Formula	Space group	Method	Result
EuSi6	#63	r²SCAN	mean Bader basin volume (Eu) 19.8 Å³; mean Bader basin volume (Si) 18.7 Å³
AlGa2Cu2	#59	r²SCAN	mean Bader basin volume (Cu) 16.0 Å³; mean Bader basin volume (Ga) 16.2 Å³; mean Bader basin volume (Al) 8.9 Å³
ZnTeO3	#14	r²SCAN	mean Bader basin volume (Zn) 10.4 Å³; mean Bader basin volume (Te) 19.2 Å³; mean Bader basin volume (O) 14.4 Å³
SnGaF4	#12	r²SCAN	mean Bader basin volume (Ga) 12.5 Å³; mean Bader basin volume (Sn) 21.9 Å³; mean Bader basin volume (F) 14.8 Å³